Relaxed structures from a DFT study of a Ga vacancy near the interface of pseudomorphic Al0.5Ga0.5N on GaN(0001)

They can include metastable forms and reference structures, such as a clean host or a free molecule. Learned potentials proposed many of the starting structures, and made any amorphous part.

A periodic cell (Al40Ga119N160, charge -2, net moment 1 μB), relaxed in HSE06:
319
Lattice="12.7344 0 0 0 11.0283 0 0 0 25.6158" pbc="T T T"
N 0.002 1.843 0.731
N 3.183 1.823 0.662
N 6.362 1.835 0.714
N 9.544 1.842 0.687
N 1.579 4.602 0.661
N 4.766 4.6 0.712
N 7.955 4.601 0.669
N 11.14 4.597 0.729
N 3.174 7.352 0.707
N 6.375 7.353 0.663
N 9.552 7.357 0.729
N 12.727 7.353 0.682
N 1.591 10.109 0.728
N 4.771 10.1 0.683
N 7.958 10.114 0.729
N 11.139 10.113 0.686
Ga 4.759 0.913 1.345
Ga 11.138 0.924 1.349
Ga 6.342 3.693 1.315
Ga 9.536 3.682 1.348
Ga 1.592 6.425 1.347
Ga 7.943 6.436 1.344
Ga 12.731 9.187 1.348
Ga 1.606 0.926 1.373
Ga 7.953 0.927 1.361
Ga 0.017 3.688 1.372
Ga 3.173 3.671 1.393
Ga 4.777 6.434 1.41
Ga 11.147 6.438 1.361
Ga 3.186 9.176 1.372
Ga 6.356 9.174 1.358
Ga 9.552 9.198 1.358
N 3.047 3.579 3.24
N 6.583 3.553 3.221
N 1.567 0.887 3.316
N 4.762 0.903 3.3
N 7.962 0.927 3.314
N 11.132 0.924 3.306
N 9.543 3.688 3.306
N 12.704 3.688 3.316
N 1.584 6.432 3.298
N 7.965 6.45 3.3
N 11.138 6.441 3.313
N 4.794 6.581 3.256
N 3.16 9.199 3.316
N 6.388 9.22 3.308
N 9.555 9.2 3.311
N 12.718 9.179 3.304
Ga 0.008 1.85 3.929
Ga 3.174 1.871 3.929
Ga 9.545 1.852 3.942
Ga 1.647 4.578 3.925
Ga 11.141 4.601 3.941
Ga 0.012 7.342 3.939
Ga 3.225 7.307 3.923
Ga 6.331 7.342 3.933
Ga 9.548 7.362 3.939
Ga 1.582 10.1 3.941
Ga 4.764 10.091 3.932
Ga 7.959 10.116 3.942
Ga 11.146 10.115 3.94
Ga 6.331 1.8 3.964
Ga 7.969 4.642 3.97
N 3.177 1.825 5.903
N 6.368 1.827 5.909
N 9.55 1.842 5.905
N 12.731 1.839 5.899
N 1.588 4.594 5.9
N 7.968 4.6 5.913
N 11.14 4.597 5.906
N -0.001 7.35 5.904
N 3.181 7.354 5.9
N 6.377 7.363 5.905
N 9.552 7.354 5.904
N 1.584 10.104 5.908
N 4.774 10.108 5.902
N 7.964 10.114 5.906
N 11.142 10.111 5.904
N 4.79 4.586 6.103
Ga 1.595 0.92 6.521
Ga 4.764 0.921 6.526
Ga 7.956 0.921 6.532
Ga 11.145 0.923 6.524
Ga 0.011 3.681 6.519
Ga 3.219 3.69 6.484
Ga 6.341 3.688 6.521
Ga 9.55 3.681 6.533
Ga 1.606 6.424 6.517
Ga 4.778 6.394 6.485
Ga 7.947 6.439 6.531
Ga 11.143 6.433 6.527
Ga 0.001 9.185 6.527
Ga 3.183 9.178 6.518
Ga 6.364 9.187 6.523
Ga 9.55 9.191 6.528
N 1.585 0.913 8.495
N 4.775 0.917 8.497
N 7.964 0.915 8.499
N 11.141 0.918 8.492
N 3.159 3.66 8.508
N 6.398 3.657 8.525
N 9.556 3.676 8.497
N 12.729 3.675 8.493
N 1.59 6.433 8.493
N 7.961 6.434 8.499
N 11.141 6.433 8.497
N 4.776 6.461 8.512
N 3.179 9.194 8.494
N 6.371 9.196 8.494
N 9.552 9.188 8.497
N 12.73 9.187 8.494
Ga 4.773 4.594 9.04
Ga 0 1.839 9.113
Ga 3.18 1.841 9.112
Ga 6.368 1.835 9.123
Ga 9.552 1.839 9.116
Ga 1.596 4.591 9.11
Ga 7.961 4.593 9.122
Ga 11.144 4.593 9.117
Ga 0.005 7.349 9.112
Ga 9.549 7.349 9.119
Ga 3.187 7.351 9.112
Ga 6.362 7.354 9.114
Ga 1.59 10.108 9.113
Ga 4.774 10.109 9.111
Ga 7.958 10.107 9.118
Ga 11.144 10.109 9.114
N 3.184 1.832 11.085
N 6.365 1.829 11.095
N 9.553 1.839 11.082
N 12.73 1.836 11.085
N 1.588 4.598 11.084
N 4.773 4.592 11.062
N 7.967 4.598 11.091
N 11.14 4.593 11.088
N 0 7.353 11.081
N 3.175 7.352 11.09
N 6.374 7.356 11.086
N 9.55 7.351 11.088
N 1.587 10.107 11.086
N 4.777 10.107 11.081
N 7.958 10.107 11.088
N 11.144 10.111 11.081
Ga 1.593 0.919 11.701
Ga 4.771 0.914 11.713
Ga 7.96 0.919 11.705
Ga 11.14 0.918 11.713
Ga 0.003 3.677 11.702
Ga 3.187 3.677 11.694
Ga 6.361 3.68 11.686
Ga 9.549 3.675 11.716
Ga 1.589 6.431 11.711
Ga 4.776 6.426 11.683
Ga 7.956 6.433 11.715
Ga 11.144 6.433 11.703
Ga 3.184 9.189 11.7
Ga 6.364 9.188 11.713
Ga 9.552 9.191 11.703
Ga 12.732 9.188 11.712
N 1.62 0.936 13.663
N 4.744 0.9 13.689
N 7.99 0.936 13.666
N 11.111 0.9 13.688
N 0.029 3.692 13.664
N 3.153 3.658 13.68
N 6.397 3.694 13.657
N 9.521 3.657 13.69
N 1.559 6.416 13.688
N 4.805 6.45 13.655
N 7.929 6.416 13.69
N 11.172 6.45 13.664
N 3.213 9.209 13.664
N 6.336 9.174 13.689
N 9.581 9.208 13.664
N 12.702 9.172 13.687
Ga 0.001 1.839 14.274
Al 3.181 1.839 14.256
Ga 6.368 1.841 14.27
Al 9.549 1.837 14.263
Al 1.592 4.593 14.256
Ga 4.776 4.596 14.265
Al 7.955 4.593 14.258
Ga 11.145 4.596 14.275
Ga 3.187 7.352 14.268
Al 6.363 7.35 14.257
Ga 9.552 7.353 14.275
Al 12.733 7.351 14.261
Ga 1.593 10.11 14.273
Al 4.773 10.108 14.261
Ga 7.96 10.11 14.275
Al 11.141 10.108 14.262
N 3.15 1.819 16.157
N 9.518 1.819 16.161
N 0.027 1.854 16.235
N 6.395 1.855 16.233
N 1.558 4.576 16.157
N 4.803 4.611 16.23
N 7.926 4.576 16.158
N 11.17 4.612 16.236
N 6.333 7.333 16.157
N 12.7 7.334 16.16
N 3.211 7.368 16.232
N 9.579 7.369 16.236
N 1.619 10.126 16.234
N 4.742 10.09 16.16
N 7.987 10.126 16.236
N 11.109 10.09 16.16
Al 1.596 0.922 16.795
Ga 4.765 0.914 16.798
Al 7.963 0.922 16.797
Ga 11.133 0.913 16.803
Al 0.004 3.679 16.796
Ga 3.174 3.671 16.797
Al 6.371 3.679 16.794
Ga 9.54 3.671 16.801
Ga 1.582 6.427 16.798
Al 4.779 6.435 16.793
Ga 7.948 6.427 16.799
Al 11.147 6.436 16.797
Al 3.187 9.192 16.794
Ga 6.357 9.184 16.8
Al 9.555 9.193 16.798
Ga 12.724 9.185 16.802
N 1.624 0.939 18.688
N 7.992 0.939 18.69
N 0.032 3.696 18.689
N 6.4 3.696 18.687
N 4.808 6.453 18.686
N 11.175 6.453 18.69
N 3.216 9.21 18.687
N 9.584 9.21 18.691
N 4.742 0.901 18.756
N 11.109 0.9 18.761
N 3.15 3.658 18.756
N 9.518 3.657 18.759
N 1.558 6.415 18.756
N 7.926 6.415 18.758
N 6.335 9.172 18.757
N 12.7 9.172 18.759
Ga 0.007 1.843 19.333
Al 3.176 1.835 19.329
Ga 6.374 1.843 19.332
Al 9.544 1.835 19.333
Al 1.584 4.592 19.329
Ga 4.782 4.6 19.329
Al 7.951 4.591 19.33
Ga 11.15 4.6 19.333
Al 6.36 7.349 19.329
Al 12.727 7.349 19.331
Ga 3.191 7.357 19.33
Ga 9.558 7.357 19.334
Ga 1.599 10.114 19.332
Al 4.768 10.105 19.328
Ga 7.966 10.114 19.334
Al 11.135 10.106 19.334
N 3.146 1.816 21.215
N 9.515 1.818 21.221
N 1.553 4.574 21.215
N 7.923 4.574 21.218
N 6.331 7.333 21.215
N 12.696 7.333 21.218
N 4.738 10.088 21.215
N 11.106 10.09 21.223
N 0.028 1.856 21.288
N 6.396 1.855 21.287
N 4.804 4.613 21.283
N 11.171 4.614 21.289
N 3.212 7.371 21.283
N 9.581 7.371 21.289
N 1.62 10.127 21.287
N 7.988 10.127 21.289
Al 1.595 0.922 21.867
Ga 4.762 0.911 21.864
Al 7.963 0.922 21.868
Ga 11.131 0.914 21.872
Al 0.004 3.679 21.867
Ga 3.171 3.67 21.864
Al 6.369 3.68 21.866
Ga 9.539 3.671 21.868
Ga 1.579 6.427 21.864
Al 4.779 6.437 21.863
Ga 7.947 6.428 21.864
Al 11.147 6.437 21.869
Al 3.187 9.194 21.866
Ga 6.354 9.185 21.867
Al 9.555 9.194 21.871
Ga 12.723 9.184 21.871
N 4.808 6.456 23.745
N 1.622 0.939 23.753
N 4.739 0.895 23.81
N 7.994 0.939 23.756
N 11.106 0.901 23.823
N 0.031 3.696 23.753
N 3.145 3.655 23.807
N 6.4 3.697 23.752
N 9.516 3.657 23.818
N 1.553 6.415 23.807
N 7.925 6.415 23.81
N 11.175 6.454 23.758
N 3.217 9.213 23.751
N 6.331 9.173 23.814
N 9.584 9.212 23.759
N 12.698 9.171 23.82
Ga 0.008 1.844 24.406
Al 3.178 1.835 24.404
Ga 6.367 1.839 24.392
Al 9.544 1.838 24.41
Al 1.586 4.594 24.404
Ga 4.771 4.603 24.4
Al 7.953 4.596 24.398
Ga 11.149 4.598 24.403
Al 6.359 7.349 24.404
Al 12.731 7.349 24.408
Ga 3.187 7.355 24.399
Ga 9.554 7.356 24.401
Ga 1.599 10.114 24.405
Al 4.768 10.104 24.41
Ga 7.959 10.112 24.403
Al 11.138 10.108 24.41

A periodic cell (Al40Ga119N160, charge -3), relaxed in HSE06:
319
Lattice="12.7344 0 0 0 11.0283 0 0 0 25.6158" pbc="T T T"
N 0.004 1.843 0.735
N 3.186 1.822 0.664
N 6.362 1.828 0.71
N 9.545 1.841 0.689
N 1.582 4.603 0.663
N 4.776 4.595 0.713
N 7.961 4.603 0.666
N 11.143 4.595 0.731
N 3.174 7.351 0.709
N 6.376 7.35 0.665
N 9.555 7.356 0.73
N 12.727 7.354 0.684
N 1.593 10.111 0.731
N 4.773 10.096 0.685
N 7.96 10.111 0.731
N 11.14 10.113 0.688
Ga 1.612 0.931 1.38
Ga 4.768 0.915 1.353
Ga 7.948 0.931 1.379
Ga 11.136 0.926 1.356
Ga 0.021 3.69 1.379
Ga 3.19 3.676 1.403
Ga 6.355 3.684 1.421
Ga 9.528 3.684 1.366
Ga 1.595 6.424 1.351
Ga 4.779 6.418 1.42
Ga 7.942 6.424 1.352
Ga 11.147 6.434 1.365
Ga 3.191 9.175 1.379
Ga 6.358 9.168 1.366
Ga 9.551 9.195 1.366
Ga 12.732 9.188 1.353
N 3.023 3.578 3.24
N 1.571 0.891 3.321
N 4.773 0.903 3.303
N 7.981 0.893 3.32
N 11.14 0.921 3.31
N 6.52 3.585 3.256
N 9.575 3.689 3.313
N 12.708 3.692 3.321
N 1.58 6.437 3.302
N 7.966 6.438 3.303
N 11.144 6.44 3.316
N 4.777 6.611 3.256
N 3.158 9.212 3.321
N 6.392 9.211 3.313
N 9.563 9.184 3.316
N 12.72 9.181 3.308
Ga 0.011 1.855 3.927
Ga 3.194 1.877 3.924
Ga 6.356 1.876 3.922
Ga 9.538 1.856 3.93
Ga 1.641 4.581 3.925
Ga 7.911 4.582 3.928
Ga 11.14 4.598 3.942
Ga 0.009 7.344 3.94
Ga 3.217 7.323 3.924
Ga 6.333 7.325 3.927
Ga 9.541 7.343 3.937
Ga 1.583 10.108 3.941
Ga 4.776 10.1 3.929
Ga 7.965 10.109 3.941
Ga 11.143 10.114 3.939
N 3.178 1.826 5.905
N 6.371 1.825 5.904
N 9.552 1.841 5.905
N 12.731 1.84 5.903
N 1.582 4.597 5.906
N 7.969 4.598 5.907
N 11.142 4.598 5.913
N 3.174 7.361 5.905
N 6.375 7.362 5.907
N 9.552 7.352 5.908
N 12.732 7.352 5.909
N 1.582 10.107 5.912
N 4.775 10.107 5.905
N 7.966 10.108 5.912
N 11.142 10.11 5.907
N 4.775 4.595 6.19
Ga 1.596 0.923 6.516
Ga 4.775 0.927 6.512
Ga 7.952 0.923 6.517
Ga 11.142 0.925 6.518
Ga 0.007 3.682 6.518
Ga 3.206 3.687 6.487
Ga 6.344 3.686 6.485
Ga 9.543 3.683 6.519
Ga 1.604 6.426 6.517
Ga 4.774 6.409 6.485
Ga 7.946 6.427 6.517
Ga 11.142 6.432 6.525
Ga 0 9.187 6.525
Ga 3.183 9.184 6.516
Ga 6.366 9.185 6.516
Ga 9.549 9.187 6.525
N 1.583 0.913 8.497
N 4.774 0.918 8.496
N 7.965 0.913 8.498
N 11.142 0.918 8.493
N 3.146 3.654 8.518
N 6.402 3.654 8.521
N 9.557 3.676 8.497
N 12.726 3.676 8.498
N 1.589 6.434 8.498
N 7.96 6.434 8.498
N 11.141 6.434 8.501
N 4.774 6.475 8.521
N 3.177 9.197 8.498
N 6.371 9.198 8.496
N 9.553 9.188 8.5
N 12.73 9.188 8.497
Ga 4.773 4.594 8.996
Ga -0.001 1.839 9.109
Ga 3.18 1.838 9.108
Ga 6.369 1.837 9.111
Ga 9.55 1.84 9.107
Ga 1.592 4.591 9.111
Ga 7.959 4.591 9.111
Ga 11.14 4.593 9.112
Ga 0.003 7.349 9.11
Ga 9.546 7.348 9.113
Ga 3.184 7.355 9.112
Ga 6.364 7.357 9.11
Ga 1.588 10.109 9.11
Ga 4.775 10.112 9.104
Ga 7.958 10.109 9.111
Ga 11.143 10.11 9.11
N 3.183 1.831 11.087
N 6.364 1.828 11.093
N 9.553 1.839 11.081
N 12.729 1.837 11.087
N 1.586 4.599 11.088
N 4.771 4.593 11.05
N 7.967 4.599 11.089
N 11.139 4.594 11.089
N 3.173 7.354 11.094
N 6.375 7.357 11.088
N 9.55 7.352 11.089
N 12.733 7.354 11.083
N 1.585 10.107 11.088
N 4.776 10.107 11.081
N 7.958 10.107 11.088
N 11.143 10.111 11.082
Ga 1.592 0.92 11.698
Ga 4.772 0.915 11.708
Ga 7.959 0.92 11.698
Ga 11.139 0.919 11.709
Ga 0.001 3.677 11.699
Ga 3.19 3.679 11.683
Ga 6.358 3.682 11.672
Ga 9.546 3.675 11.71
Ga 1.587 6.432 11.71
Ga 4.776 6.423 11.672
Ga 7.956 6.432 11.71
Ga 11.143 6.433 11.699
Ga 3.184 9.19 11.697
Ga 6.364 9.188 11.708
Ga 9.551 9.191 11.698
Ga 12.731 9.188 11.709
N 1.619 0.936 13.663
N 4.744 0.9 13.688
N 7.99 0.936 13.664
N 11.111 0.9 13.687
N 0.028 3.692 13.664
N 3.152 3.659 13.676
N 6.396 3.694 13.651
N 9.521 3.657 13.688
N 1.558 6.416 13.689
N 4.805 6.45 13.651
N 7.929 6.416 13.689
N 11.172 6.45 13.664
N 3.212 9.209 13.663
N 6.336 9.174 13.687
N 9.581 9.208 13.663
N 12.702 9.172 13.687
Ga 0.001 1.839 14.271
Al 3.181 1.84 14.251
Ga 6.368 1.842 14.263
Al 9.549 1.837 14.259
Al 1.592 4.593 14.252
Ga 4.776 4.596 14.259
Al 7.954 4.593 14.252
Ga 11.143 4.596 14.272
Al 6.363 7.35 14.251
Ga 3.188 7.351 14.264
Ga 9.552 7.353 14.272
Al 12.732 7.351 14.259
Ga 1.593 10.11 14.271
Al 4.773 10.109 14.258
Ga 7.96 10.111 14.271
Al 11.14 10.108 14.259
N 3.149 1.819 16.153
N 9.518 1.819 16.158
N 0.027 1.854 16.233
N 6.395 1.855 16.229
N 1.558 4.575 16.154
N 4.803 4.611 16.226
N 7.926 4.575 16.154
N 11.17 4.612 16.233
N 6.333 7.333 16.153
N 12.7 7.334 16.158
N 3.211 7.368 16.229
N 9.579 7.369 16.234
N 1.619 10.125 16.233
N 4.742 10.09 16.157
N 7.987 10.125 16.233
N 11.109 10.09 16.158
Al 1.596 0.922 16.794
Ga 4.765 0.914 16.795
Al 7.962 0.922 16.794
Ga 11.132 0.913 16.801
Al 0.004 3.679 16.794
Ga 3.174 3.671 16.794
Al 6.37 3.679 16.79
Ga 9.54 3.671 16.799
Ga 1.582 6.427 16.796
Al 4.779 6.435 16.79
Ga 7.948 6.427 16.796
Al 11.146 6.436 16.796
Al 3.187 9.192 16.792
Ga 6.357 9.184 16.797
Al 9.555 9.193 16.796
Ga 12.724 9.185 16.801
N 1.624 0.938 18.686
N 7.992 0.938 18.686
N 0.033 3.695 18.686
N 6.401 3.696 18.682
N 4.809 6.453 18.682
N 11.175 6.453 18.687
N 3.216 9.21 18.684
N 9.585 9.21 18.688
N 4.742 0.9 18.752
N 11.11 0.9 18.758
N 3.15 3.657 18.751
N 9.518 3.657 18.755
N 1.558 6.415 18.754
N 7.926 6.415 18.753
N 6.335 9.172 18.753
N 12.701 9.172 18.757
Ga 0.008 1.843 19.334
Al 3.177 1.834 19.329
Ga 6.374 1.843 19.331
Al 9.544 1.834 19.332
Al 1.585 4.591 19.329
Ga 4.783 4.6 19.329
Al 7.952 4.591 19.329
Ga 11.15 4.6 19.334
Al 6.36 7.348 19.329
Al 12.727 7.349 19.332
Ga 3.192 7.357 19.331
Ga 9.558 7.357 19.334
Ga 1.6 10.114 19.334
Al 4.768 10.105 19.328
Ga 7.966 10.114 19.334
Al 11.135 10.106 19.335
N 3.146 1.816 21.212
N 9.515 1.817 21.217
N 1.554 4.574 21.213
N 7.923 4.574 21.213
N 6.331 7.332 21.212
N 12.696 7.333 21.216
N 4.739 10.087 21.212
N 11.106 10.09 21.221
N 0.029 1.855 21.286
N 6.397 1.854 21.282
N 4.805 4.612 21.278
N 11.172 4.613 21.286
N 3.213 7.37 21.281
N 9.581 7.371 21.286
N 1.621 10.126 21.286
N 7.989 10.127 21.286
Al 1.597 0.922 21.871
Ga 4.763 0.911 21.869
Al 7.963 0.922 21.872
Ga 11.13 0.914 21.877
Al 0.005 3.679 21.871
Ga 3.173 3.67 21.87
Al 6.371 3.679 21.868
Ga 9.538 3.67 21.873
Ga 1.58 6.427 21.868
Al 4.78 6.435 21.868
Ga 7.946 6.427 21.869
Al 11.147 6.436 21.873
Al 3.189 9.193 21.87
Ga 6.354 9.183 21.872
Al 9.555 9.194 21.875
Ga 12.723 9.184 21.875
N 6.402 3.695 23.745
N 4.81 6.454 23.744
N 1.623 0.938 23.753
N 4.74 0.894 23.807
N 7.996 0.939 23.753
N 11.107 0.901 23.823
N 0.032 3.695 23.753
N 3.147 3.655 23.806
N 9.517 3.655 23.815
N 1.554 6.414 23.806
N 7.926 6.414 23.807
N 11.176 6.453 23.757
N 3.218 9.212 23.751
N 6.332 9.172 23.813
N 9.585 9.211 23.759
N 12.699 9.171 23.821
Ga 0.009 1.844 24.413
Al 3.181 1.835 24.411
Ga 6.369 1.843 24.407
Al 9.542 1.837 24.419
Al 1.589 4.593 24.41
Ga 4.781 4.598 24.419
Al 7.949 4.592 24.412
Ga 11.148 4.596 24.412
Al 6.36 7.347 24.412
Al 12.731 7.348 24.413
Ga 3.191 7.352 24.406
Ga 9.552 7.353 24.409
Ga 1.602 10.114 24.413
Al 4.769 10.105 24.417
Ga 7.96 10.114 24.412
Al 11.137 10.108 24.416
